AcCl6Y [P-3, #147] / r2SCAN+rVV10 / theoretical density: 4.24 g cm⁻³ / energy above the convex hull of competing phases: 16 meV/atom / cohesive energy: 4.82 eV atom⁻¹